[r²SCAN] H_O (one H on an O site) in amorphous In-Si-Zn oxide with In:Si:Zn = 3:1:2, q = 0, μ₃-H with r(In–H) = 1.87, 2.09, 2.32 Å and shortest r(O···H) = 2.60 Å (remark: a learned potential made the glass): QTAIM charge of H = -0.48 e
[HSE06] Zn4SeS3 (P-43m), phosphorus-for-sulfur substitution, chemically ordered alloy (remark: the host's gap may be too narrow; not checked against measurements): ε(0/-) − E_v = 0.77 eV, E_c − ε(0/-) = 2.27 eV
[PBEsol] low-cristobalite SiO2(101) (single-silanol coverage: 4.9 nm⁻²), band of the rock of CH3 bonded to Hf (the higher in wavenumber of 2 such; one mode per cell) at the reacting site after the step O-H* + Hf(MeCp)2Me(OMe) → O-Hf(MeCp)2Me* + MeOH, simulation cell of 1.6 nm² (remark: not checked against measurements; the product may have lower forms; rough, from few k-points): infrared band strength per cell, summed over the two in-plane axes = 21 km/mol
[ωB97X-D3(BJ)] the transition state of the gas-phase protolysis Ga(C2H5)2(OH) + H2O → Ga(C2H5)(OH)2 + C2H6, singlet path: imaginary-mode wavenumber (magnitude) = 1410 1/cm, length of the extra gallium-hydrogen bond connecting the two reaction partners = 1.83 angstrom, Ga-H Mayer bond order (extra bond between the reactants) = 0.13, q_Hirshfeld (first reactant fragment) = 0.04 e
[HSE06] MgO (Fm-3m), complex formed by a gallium-for-magnesium substitution and a lithium-for-magnesium substitution, lowest formation energy configuration for each q (remark: the supercell may bias an open shell's anisotropy; not checked against measurements): biaxial strain coefficient of the defect formation energy ((001) plane, tensile positive), lowest value over all orientations, charge state +1, Fermi energy at the valence-band edge = 2 meV/%, largest (most positive) strain derivative of the formation energy among defect orientations, (001) biaxial tension, charge state +1, Fermi level at the valence band maximum = 22 meV/%, lowest slope of formation energy vs. tensile strain among defect orientations, uniaxial stress along [110], charge +1, Fermi level at the valence band maximum = -5 meV/%, max ∂E_form/∂ε for [110] uniaxial stress, tension positive, maximum taken over orientations, charge state q = +1, ε_F = VBM = 12 meV/%
[ωB97M-V/SMD//B3LYP-D4] F⁻-induced Ge–H bond scission in the SiGe model cluster GeH2(SiH3)–H in water, 3 additional explicit water molecules, 1 M etchant, direct pathway without adduct formation (remark: this method missed its lab check; ωB97M-V's barriers for Ge and SiGe are far above those from measured etch rates): log10 of the pseudo-first-order Eyring rate constant per bond in s⁻¹ at 25 °C and 1 mol/L etchant = -17.0, dilute-limit log k at 25 °C (k = second-order Eyring rate constant per bond in M⁻¹ s⁻¹) = -17.0
[r2SCAN+rVV10] (0001) face of beta-Si3N4 bearing 6.0 chlorine atoms and 6.0 NH groups per square nanometer, etch step (*N)2(*NH)SiCl + HF(g) + H2O(g) → (*N)2(*NH)SiF + HCl(g) + H2O(g) (HF replacing Cl, with H2O as the proton's relay), in-plane cell area of 1.50 nm² (remark: so low a frequency is only rough): lower bound on the imaginary frequency of the transition state = 155 1/cm
[HSE06+D3(BJ)] S-on-O substitution near the interface between an amorphous Al2O3 overlayer and a MoS2 monolayer, a-Al2O3 side, 3.6 Å from interface 1, site with 3 Al nearest neighbors (remark: one site in one model; includes a wider rearrangement of the stack; not converged with the cell's size; this method missed its lab check): U_eff = E(q+1) + E(q−1) − 2E(q) at q = +1 = -0.58 eV
[LDA on r2SCAN+rVV10 geometries] polar orthorhombic Pca2₁ HfO2 with Si on an Hf site paired with a vacant O site at the 180° domain wall on (010), tetragonal order retained and polar layers in registry across the DW, defect charge 0, sites (0, 0, 0) and (0.25, -0.25, 0.25) of the nonpolar reference cell, O site coordination 3, 1 pair/53 Å² of DW, DW propagation by intra-tetrahedral O displacement (remark: not checked against measurements; the defect partly reverses its neighbours; the wall slides freely from some places; only estimated from the clean wall's barrier): overall migration barrier of the domain wall past the defect in the easier direction = 1.081 eV, overall energy barrier for the domain wall to pass the defect, harder direction = 1.487 eV
[LAK on r2SCAN geometries] a-In-Ga-O (cation ratio In:Ga = 1:1), O atom (bonded to 1 In and 2 Ga; 3.63 Å from the defect) at interstitial H (charge -1; as H on metal; nearest metals Ga at 1.5 Å, Ga at 1.7 Å, Ga at 2.9 Å, In at 3.0 Å and In at 3.3 Å) (remark: such values missed their lab check; a learned potential made the glass; usually not the lowest form at this charge): ¹⁷O quadrupole coupling constant (C_Q) = 3.97 MHz
[DLPNO-CCSD(T)/CBS//B3LYP-D4 plus ωB97M-V/SMD solvation with no outer waters] formation of [Sn(C3H4N2)2(H2O)2]²⁺ from [Sn(C3H4N2)(H2O)3]²⁺ and C3H4N2 in aqueous solution with release of H2O, ligand, in any protonation state: imidazole (remark: the same calculation in ωB97M-V/SMD missed its lab check; the method's mean absolute error on like measurements is 9.5 log units): log₁₀ K_bind (25 °C) = 3.9
[r²SCAN] a-Ga-Zn-O (cation ratio Ga:Zn = 1:5), Zn atom (bonded to 3 O and 1 H; to 4 O without the defect; 1.80 Å from the defect) at an O vacancy with one H 2.3 Å away (charge -1; as H on metal; the missing O was bonded to 1 Ga and 3 Zn; the metals nearest to the vacant site are Zn at 1.3 Å, Ga at 1.5 Å, Zn at 2.0 Å, Zn at 2.4 Å and Zn at 3.5 Å) (remark: not checked against measurements; a learned potential made the glass; metals trap two of the electrons, and in HSE06 such forms are almost never as stable as charge +1; without the cell's charged background, about 0.2 eV higher per unit of positive charge; with the core hole its sign may differ): Zn 1s BE shift (initial state only) vs. mean Zn BE of the defect-free film = 0.56 eV, initial-state Zn 1s core-level shift (CLS) from the same atom's binding energy in the pristine structure = 0.42 eV
[r2SCAN+rVV10] Hf(NMe2)4 adsorbed on bare tetragonal W2N(001), of the β-Mo2N type, molecular adsorbate, areal density 0.68 nm⁻² (remark: the surface is metastable, as it has a lower form): q_ads (Bader, net) = -0.39 e, Φ(with adsorbate) − Φ(without adsorbate) = -1.00 eV
[optB88-vdW//rev-vdW-DF2] the reaction CH3CH(CH2)OH* → CH3C(CH2)OH* + H* on W(110) (remark: the same calculation in rev-vdW-DF2 missed its lab check): activation energy (E_a) relative to the adsorbed reactant state = 0.40 eV
[HSE06 on r2SCAN geometries] extra Pt atom in organosilicate glass (SiCOH) with CH2 as a quarter of its bridges, charge state -1, E_F at midgap, averaged over the lowest-energy site of each cell (remark: not checked against measurements; the glass is a bond-switching model): dissolution energy with respect to a free Pt atom = -0.67 eV
[harmonic transition-state theory on rev-vdW-DF2] H2O2* → OOH* + H* on Ir(111) precovered with 1.9 hfac nm⁻², 1.61 nm² cell, hfac: hexafluoroacetylacetonate (remark: this method missed its lab check on clean surfaces' barriers; an adsorbed state may be short-lived; the barrier may be far too high, as the path may not begin at the reactant's lowest pose; only an estimate, as no saddle converged; may be too fast, as any rise to the separated fragments isn't counted; a reactant or product has no intact minimum; further bonds break past the saddle): log10 of the forward rate constant in s⁻¹ at 200 °C = 7.6, log10 of the forward rate constant in s⁻¹ at 300 °C = 8.6, log10 of the forward rate constant in s⁻¹ at 400 °C = 9.2
[HSE06 on r2SCAN geometries] AlF3, recoiling F atom, α-AlF3 structure, bonded to 2 Al, 176-atom cell at 0 K, kicked about 3° off the line of one of its bonds, away from that neighbour, 29° from pointing at a bonded neighbour, 57° from the c axis, on a line that passes 0.8 Å from the F atom 5.0 Å ahead, one trajectory after a recoil of 39.1 eV (remark: not checked against measurements): total formation energy of the relaxed residual defects = 5.36 eV
[r²SCAN] InP (F-43m), interstitial F at the P core of the 90° Shockley partial, Burgers vector 1/6⟨112⟩, line along ⟨110⟩, glide plane (111), core structure: glide set, with the double-period reconstruction, one defect per 16.7 Å of line (remark: this method missed its lab check in Si; includes the potential of a charged line, which depends on the cell): defect–dislocation binding energy for q = -1, positive for attraction = 0.81 eV
[transition-state theory on r2SCAN+rVV10] amorphous SiO2 with one OH group to six Si (modelled as Si36O75H6), reaction Si-OH + H2S → Si-SH + H2O of one molecule with one Si-OH bond, at one 1.62 Å bond picked for a low product, with the attacked Si bonded to 4 O, and the leaving O to 1 H and 1 Si at an angle of 118° to the bond (remark: not checked against measurements; the glass is a bond-switching model; no tunnelling or back reaction): log10 of the pre-exponential factor in s⁻¹ at 900 °C, including the zero-point contribution = 11.2
[PBEsol ΔSCF on HSE06 geometries] monoclinic HfO2(001) slab supported on non-crystalline SiO2, Hf atom (bonded to 7 O at 2.00 to 2.80 Å; 4.0 Å from the defect's centre; 1.5 Å into the monoclinic HfO2 from the interface) at an O vacancy with added N (charge +3; 0.6 Å into the amorphous SiO2 from the interface) in a stack (remark: atoms' shifts narrowly missed their lab check; one small model of the interface; includes a wider rearrangement of the stack; atoms move off their sites; the atoms were relaxed in a higher electronic state; the frozen core made Hf's shifts 21% too large in test molecules): defect-induced shift in the Hf 4f binding energy of the same atom = 0.81 eV, initial-state component of the Hf 4f CLS vs. the same atom in the defect-free cell = 0.88 eV, Hf 4f ΔBE, final-state part (with defect minus without, same atom) = -0.07 eV
[r²SCAN] a-InGaZnO (In:Ga:Zn = 1:3:2), Ga atom (bonded to 4 O; 3.20 Å from the defect) at an O vacancy with one H 3.9 Å away (charge -1; as H on metal; the missing O was bonded to 1 Ga and 3 Zn; the metals nearest to the vacant site are Ga at 1.6 Å, Zn at 1.6 Å, Ga at 2.0 Å, Ga at 3.2 Å and Ga at 3.3 Å) (remark: not checked against measurements; a learned potential made the glass; it may ionize in a larger cell; metals trap two of the electrons, and in HSE06 such forms are almost never as stable as charge +1; without the cell's charged background, about 0.2 eV higher per unit of positive charge; with the core hole its sign may differ): Ga 1s BE shift (initial state only) vs. mean Ga BE of the defect-free film = -0.17 eV, initial-state Ga 1s core-level shift (CLS) from the same atom's binding energy in the pristine structure = -0.04 eV
[r²SCAN] amorphous In-Zn oxide (In:Zn = 1:5), In atom (bonded to 5 O; 2.50 Å from the defect) at interstitial H (charge +1; as a hydroxyl; nearest metals In at 2.5 Å, Zn at 2.5 Å, Zn at 2.6 Å, Zn at 2.8 Å and Zn at 2.8 Å) (remark: such values missed their lab check, which had only other elements; a learned potential made the glass; includes a lasting rearrangement of the glass): quadrupole coupling constant C_Q of ¹¹⁵In = 237 MHz, EFG tensor asymmetry = 0.55
[TASK] oxygen vacancy with incorporated nitrogen near the interface between amorphous HfO2 and the amorphous InGa3Zn2O8 beneath it, depth in a-HfO2 = 0.2 Å, relative to interface 1 (remark: one site in one model; includes a wider rearrangement of the stack; the same calculation in HSE06 missed its lab check): +5/+4 CTL referenced to the VBM of amorphous InGa3Zn2O8 = 1.33 eV
[optB88-vdW//rev-vdW-DF2] the reaction NiCp2* → Ni(Cp)* + (Cp)* on Ni/Si-terminated NiSi(111) precovered with 1.3 (Cp) per nm², 1.54 nm² cell (remark: the same calculation in rev-vdW-DF2 missed its lab check on clean surfaces' barriers; any barrier to entering the layer is left out; the saddle is mainly another motion than the bond's breaking): apparent activation energy relative to the gas-phase reactant = -0.64 eV